DFT results

## tetragonal GaPdCoTi in I4̄m2, at 4 GPa
PET-OMat-S (machine-learned potential) results
lowest optical phonon at the zone centre (negative if imaginary): 135.4 cm⁻¹

## SrPbSO6 in P312
PET-MAD-S 1.6 (machine-learned potential) results
bulk modulus: 104 GPa